When a (101) slab of La3Ti2N6 (thickness ≈ 8 Å, indices referred to the ordered cell, V substituted for the outermost Ti) is calculated with r²SCAN, the electron affinity is 3.16 eV.
We ran GGA-PBEsol on Cs3Rb2CuBi2 (space group R-3m) and found that its conduction-band effective mass is 0.14 m_0.
When a (010)-oriented surface of Y2PdGe (space group Amm2) (11.6 Å thick layer) is calculated with HSE, the DOS near E_F (about ±0.2 eV) is 0.462 states/eV per atom.
We ran HSE on the (11-20) surface of BaSr2Ca4 (space group P3m1) (8.0 Å film) (remark: doubtful: it includes the strain energy of another functional's geometry) and found that its surface energy σ is 0.40 J m⁻².
We ran r²SCAN on a (100)-oriented surface of Tl2MnSnTe4 (space group I-42m) (12.6 Å thick layer) (remark: not the ground state) and found that its calculated band gap is 0.88 eV.
We ran HSE on SrPS4 (space group P-1) and found that its volume is 26.8 Å³/atom.
When a (11-20)-oriented surface of Co2PtTe6 (space group P-31m) (10.0 Å thick layer) is calculated with HSE, the calculated band gap is 0.00 eV.
When a sheet of C3NH5Br (space group P-1) (1 layer) is calculated with HSE06+D3, the ionization potential (IP) is 7.63 eV.